Simulation summary

* LaGa2 (space group Fd-3m): AM05 density of states within about 0.2 eV of the Fermi level 0.583 states/eV per atom
* TaRh2 (space group Cmmm), +1.6% biaxial (001) strain at constant perpendicular cell length: r2SCAN density of states within about 0.2 eV of the Fermi level 0.444 states/eV per atom, energy relative to the unstrained cell 13.48 meV/atom, mean in-plane stress, positive in tension 8.778 GPa
* TiWVC3 (space group P3m1): OFR2 density of states within about 0.2 eV of the Fermi level 0.485 states/eV per atom
* Ge2S3Te (space group P3m1): r2SCAN-L density of states within about 0.2 eV of the Fermi level 0.367 states/eV per atom
* VTi2SiC4 (space group P3m1), -1% uniaxial strain along [11-20]: LDA density of states within about 0.2 eV of the Fermi level 0.371 states/eV per atom
* hexagonal FeGe (space group P6/mmm), +1.5% biaxial strain in the (10-10) plane: LDA density of states within about 0.2 eV of the Fermi level 0.913 states/eV per atom, spin polarisation near the Fermi level -12.71 %, largest spin moment on one atom 1.874 μB [measured: unstrained FeGe (hexagonal, P6/mmm): ordered moment = 1.7 μB (for Fe, neutron diffraction)]
* TiAgSn (space group P63/mmc): MN15-L density of states within about 0.2 eV of the Fermi level 0.731 states/eV per atom
* La2Au2SbP (space group P3m1): PBEsol density of states within about 0.2 eV of the Fermi level 0.463 states/eV per atom, shear modulus (Hill average) 39.82 GPa, Young's modulus (Hill average) 103.8 GPa, elastic constant C11 162.1 GPa, elastic constant C12 74.52 GPa, elastic constant C13 61.91 GPa
* YAg2Zn2 (space group I4/mmm), (110) plane strained biaxially by +1.2%: HSEsol density of states within about 0.2 eV of the Fermi level 0.441 states/eV per atom, energy relative to the unstrained cell 2.803 meV/atom, mean in-plane stress, positive in tension 1.849 GPa
* Ca2LaAlN (space group P4/mmm), on the lattice of Ca2LaInN: rev-vdW-DF2 density of states within about 0.2 eV of the Fermi level 1.033 states/eV per atom
* TiPtS2Se2 (space group P3m1), -1% uniaxial strain along [1-100]: LDA density of states within about 0.2 eV of the Fermi level 0.212 states/eV per atom
* NbPt (space group Pmma): LDA density of states within about 0.2 eV of the Fermi level 0.808 states/eV per atom, mean Fermi velocity 4.277 10⁵ m/s
* HfTaNbC2 (space group Imm2), (001) plane strained biaxially by +2%: PBEsol density of states within about 0.2 eV of the Fermi level 0.337 states/eV per atom, energy relative to the unstrained cell 17.15 meV/atom, mean in-plane stress, positive in tension 9.728 GPa
* CaLa2Ru (space group R-3m): r2SCAN density of states within about 0.2 eV of the Fermi level 0.738 states/eV per atom, mean Fermi velocity 3.154 10⁵ m/s
* TiCoPtAl (space group I-4m2): r2SCAN (remark: doubtful: the average over energy may be far from the value at the Fermi level itself, and can even change the other way) density of states within about 0.2 eV of the Fermi level 0.328 states/eV per atom
* LaAuSn (space group P63mc), (0001) plane strained biaxially by -2%: LDA (remark: doubtful: the average over energy may be far from the value at the Fermi level itself, and can even change the other way) density of states within about 0.2 eV of the Fermi level 0.457 states/eV per atom
* trigonal BaSi2 (space group P-3m1), (0001) plane strained biaxially by +1.5%: HSE06 density of states within about 0.2 eV of the Fermi level 0.207 states/eV per atom, mean Fermi velocity 6.134 10⁵ m/s, energy relative to the unstrained cell 4.849 meV/atom, mean in-plane stress, positive in tension 2.000 GPa
* NiSn4 (space group I4/mmm), (001) plane strained biaxially by +1.2%: SCAN density of states within about 0.2 eV of the Fermi level 0.475 states/eV per atom
* LaIrGeN (space group P4/nmm): r2SCAN density of states within about 0.2 eV of the Fermi level 0.285 states/eV per atom
* NiSi (space group P4/nmm): PBEsol density of states within about 0.2 eV of the Fermi level 0.294 states/eV per atom, mean Fermi velocity 5.780 10⁵ m/s
* Sr2Ag (space group Pnnm), under 1 GPa: HSE06 (remark: doubtful: the k-mesh, or the interpolation on it, may be too coarse) density of states within about 0.2 eV of the Fermi level 0.639 states/eV per atom
* MgTaGe (space group P4/nmm): HSE06 density of states within about 0.2 eV of the Fermi level 0.304 states/eV per atom
* YCu2Al3 (space group P6/mmm): r2SCAN density of states within about 0.2 eV of the Fermi level 0.234 states/eV per atom, Drude plasma energy (mean over directions) 4.494 eV, Drude plasma energy (in the basal plane) 4.640 eV, Drude plasma energy (along c) 4.185 eV, resistivity times mean free path, ρλ (mean over directions) 18.25 10⁻¹⁶ Ω m², resistivity times mean free path, ρλ (in the basal plane) 16.63 10⁻¹⁶ Ω m²
* WGe2 (space group I4/mmm), +0.5% uniaxial strain along [110]: r2SCAN density of states within about 0.2 eV of the Fermi level 0.206 states/eV per atom, mean Fermi velocity 4.603 10⁵ m/s, energy relative to the unstrained cell 0.440 meV/atom, uniaxial stress, positive in tension 1.942 GPa
* Zr4GaGeC2 (space group P-6m2), constrained to the Zr4GaSnC2 lattice: HSE06 density of states within about 0.2 eV of the Fermi level 0.291 states/eV per atom
* V3Pd (space group Cmmm): PBEsol density of states within about 0.2 eV of the Fermi level 1.082 states/eV per atom, mean Fermi velocity 2.989 10⁵ m/s, shear modulus (Hill average) 50.75 GPa, Young's modulus (Hill average) 140.8 GPa, Drude plasma energy (mean over directions) 5.153 eV, resistivity times mean free path, ρλ (mean over directions) 7.240 10⁻¹⁶ Ω m²
* InCdAs2 (space group P2/m): r2SCAN density of states within about 0.2 eV of the Fermi level 0.389 states/eV per atom, mean Fermi velocity 7.404 10⁵ m/s, Drude plasma energy (mean over directions) 5.906 eV, resistivity times mean free path, ρλ (mean over directions) 14.16 10⁻¹⁶ Ω m²
* MgWRh2 (space group P4/mmm), +4.5% biaxial (100) strain at constant perpendicular cell length: r2SCAN density of states within about 0.2 eV of the Fermi level 0.670 states/eV per atom, mean Fermi velocity 4.757 10⁵ m/s, energy relative to the unstrained cell 64.50 meV/atom, mean in-plane stress, positive in tension 13.73 GPa
* WV2C3 (space group Cm): PBEsol density of states within about 0.2 eV of the Fermi level 0.833 states/eV per atom, shear modulus (Hill average) 184.6 GPa, Young's modulus (Hill average) 467.3 GPa, Drude plasma energy (mean over directions) 4.203 eV, resistivity times mean free path, ρλ (mean over directions) 8.264 10⁻¹⁶ Ω m², Poisson's ratio (Hill average) 0.266
* Mo2C (space group P-3m1), constrained to the Ta2C lattice: LDA density of states within about 0.2 eV of the Fermi level 0.617 states/eV per atom, mean Fermi velocity 5.261 10⁵ m/s
* V2Ir3In (space group P4/mmm): r2SCAN+SOC density of states within about 0.2 eV of the Fermi level 0.980 states/eV per atom
* HfZr3Pd2 (space group P4mm), under 8 GPa: WC density of states within about 0.2 eV of the Fermi level 0.662 states/eV per atom